First-principles data

1. CaFeV(P$_2$O$_7$)$_2$ (P1): r2SCAN+U ΔH$_f$ -2.55 eV per atom
2. BaPd2SnP (P4/nmm): DFT-r2SCAN Pd–P nearest-neighbor distance 2.48 Å, Pd–Sn nearest-neighbor distance 2.78 Å, Ba–Pd nearest-neighbor distance 3.32 Å
3. Y$_4$PtTeS$_2$ (P2/m): DFT-r2SCAN real part ε$_1$ of the complex permittivity for 633 nm light 1.5, imaginary part of the dielectric constant at a wavelength of 633 nm 5.9
4. CsHg₂UI₆ (R3̄): r2SCAN+U shifted to the HSE06 gap real part of the refractive index at 589 nm with the electric field perpendicular to c 1.79, refractive index n in the crystallographic c direction at λ = 589 nm 1.69
5. CrRhCl$_6$ (C2): r2SCAN+U+rVV10 ΔH$_f$ -1.14 eV per atom
6. MgHgS2 (Cm): DFT-HSE06 calculated electronic band gap 2.05 eV
7. YPt$_4$Ge$_{12}$ (Im$\bar{3}$): DFT-r2SCAN calculated band gap including spin-orbit coupling 0.00 eV
8. La2Ni2Al (C2/c): DFT-r2SCAN absorption cross section per unit volume of a small sphere in water from 400 to 700 nm 14 μm²/μm³, absorption cross section per unit volume of a small sphere in water from 700 to 1350 nm 4.4 μm²/μm³
9. Rb$_2$Ge$_4$O$_7$ (P$\bar{3}$m1): DFT-r2SCAN Rb 4p electron count per atom (filled states) 6.0, occupied Rb 4p band centre relative to the VBM -9.76 eV, Ge 4s electron count per atom (filled states) 1.0, occupied Ge 4s band centre relative to the VBM -5.52 eV, Ge 4p electron count per atom (filled states) 1.2, occupied Ge 4p band centre relative to the VBM -3.81 eV
10. La$_2$ScRh$_4$P$_3$ (P$\bar{4}$m2): DFT-r2SCAN real part ε$_1$ of the complex permittivity for 633 nm light 10, imaginary part of the dielectric constant at a wavelength of 633 nm 15
11. Sc$_5$Mg$_4$Ag (P4/mmm): DFT-r2SCAN absorption cross section per unit volume of a small sphere in water from 400 to 700 nm 25 μm²/μm³, absorption cross section per unit volume of a small sphere in water from 700 to 1350 nm 7.6 μm²/μm³
12. CsLi2Cl2F (Cmcm): r2SCAN+rVV10 shifted to the HSE06 gap refractive index extrapolated to infinite wavelength 1.55, high-frequency dielectric constant 2.40, real part of the complex refractive index at 589 nm 1.56, optical birefringence (λ → ∞) 0.010, optical anisotropy Δn (589 nm) 0.011, Abbe number (ν$_d$) 54
13. K$_3$ReO$_2$(CN)$_4$ (P$\bar{1}$): DFT-r2SCAN zz component of the Re electric-field-gradient tensor in its principal axis system -33.8 ×10²¹ V/m², η of the EFG at Re 0.11, Re NQCC (absolute value) 1583 MHz, highest-frequency Re NQR line 474 MHz, zz component of the O electric-field-gradient tensor in its principal axis system -7.09 ×10²¹ V/m², η of the EFG at O 0.03
14. terbium oxytelluride (I4/mmm): DFT-r2SCAN (remark: 4f levels left out) formation energy relative to the convex hull 0.0 meV per atom, volumetric mass density 8.20 g/cm³, heat of formation with spin-orbit effects included -3.271 eV per atom
15. CrZnAl$_2$ (P4/mmm): DFT-r2SCAN average Cr Bader charge 0.07 e, average Zn Bader charge -0.81 e, average Al Bader charge 0.37 e
16. Y$_2$Zn$_3$Ga (Pmm2): DFT-r2SCAN average Y Bader charge 1.63 e, average Zn Bader charge -0.76 e, average Ga Bader charge -0.98 e
17. NbGe2 (Fddd): DFT-r2SCAN Ge NQCC (absolute value) 54.7 MHz, highest-frequency Ge NQR line 9.08 MHz
18. PdSbSe$_4$ (C2/m): r2SCAN+rVV10 maximum ρλ over the transport axes 31.5 ×10⁻¹⁶ Ω m²
19. TiIr2 (Cmmm): DFT-r2SCAN (remark: metallic, and in good metals electrons carry most of the heat) κ$_e$ at 300 K (Wiedemann–Franz, PBEsol) 49 W m⁻¹ K⁻¹, bulk/shear modulus ratio 2.04, longitudinal acoustic velocity 5.37 km s⁻¹, shear-wave speed c$_s$ 2.93 km s⁻¹, average elastic wave velocity v$_m$ 3.26 km s⁻¹, Debye temperature T$_D$ 398 K, κ$_{ph}$,min 1.0 W m⁻¹ K⁻¹
20. Ta4FeSi (P4/mcc): DFT-r2SCAN maximum spin moment within an atomic sphere 1.58 μ_B
21. ZnGaF5 (Immm): DFT-r2SCAN m$_e$* along c 0.44 m₀, conduction-band effective mass along a 0.45 m₀, electron effective mass along [010] 0.49 m₀
22. Sc$_2$SbS (Pnma): DFT-r2SCAN average Sc Bader charge 1.61 e, average Sb Bader charge -1.73 e, average S Bader charge -1.49 e
23. RuCu3Al4 (P4/mmm): DFT-r2SCAN Cu–Al nearest-neighbor distance 2.56 Å, Ru–Al nearest-neighbor distance 2.56 Å
24. Cu$_2$Te$_2$Se$_5$ (C2/m): r2SCAN+rVV10 imaginary part of the dielectric constant due to interband transitions at 3 eV 10, imaginary part of the dielectric constant due to interband transitions at 5 eV 5.5
25. LaMgGa2Al2 (P-3m1): DFT-r2SCAN Mg NQCC (absolute value) 2.06 MHz, highest-frequency Mg NQR line 0.617 MHz, zz component of the Ga electric-field-gradient tensor in its principal axis system 2.04 ×10²¹ V/m², η of the EFG at Ga 0.00, Ga NQCC (absolute value) 8.44 MHz, highest-frequency Ga NQR line 4.22 MHz
26. (SeBr$_3$)(IBr$_2$) (P$\bar{1}$): r2SCAN+rVV10 Se–Br nearest-neighbor distance 2.34 Å, I–Br nearest-neighbor distance 2.71 Å
27. Cs3ScAs2 (Ibam): r2SCAN+rVV10 volume per atom 39.6 Å³ per atom
28. BaAg2MgF6 (P21/c): DFT-r2SCAN ΔH$_f$ -2.80 eV per atom
29. Hf$_4$ZrIn (C2/m): DFT-r2SCAN real part ε$_1$ of the complex permittivity for 633 nm light -2.9, imaginary part of the dielectric constant at a wavelength of 633 nm 20
30. Rb$_3$LiU$_2$Se$_6$ (C2/m): r2SCAN+rVV10 calculated band gap including spin-orbit coupling 0.11 eV
31. C$_{12}$H$_{16}$BrNO$_3$ (P$\bar{1}$): r2SCAN+rVV10 volume per atom 8.9 Å³ per atom
32. HfNb$_3$V$_8$ (P3m1): DFT-r2SCAN color coordinate L* 84, a* -2, CIELAB b* 2, CIELAB chroma 3